otherwise H-covered Si(001)-2×1, band of the wag of SiH2 bonded to Cl and Si (one mode per cell) at the reacting site after the step SiH2Cl2(g) → SiH2Cl* + Cl* (at the two atoms of one dimer (bare Si and bare Si)), 2.4 nm² cell
functional: rev-vdW-DF2
remark: not checked against measurements; the product may have lower forms
IR intensity per cell from the dynamic dipole normal to the surface: 97 km/mol

α-cristobalite SiO₂(101) surface with 4.9 single silanol groups per nm², band of the antisymmetric N-C stretch of CH3 bonded to N (mixed with the rock of CH3 bonded to N; skeletal bend at Si bonded to C, two N and O; the lower in wavenumber of 2 such; one mode per cell) at the reacting site after the step O-H* + SiMe2(NMe2)2 → O-SiMe(NMe2)2* + CH4, 1.6 nm² cell
functional: rev-vdW-DF2
remark: not checked against measurements; the product may have lower forms
IR intensity per cell from the dynamic dipole normal to the surface: 0.4 km/mol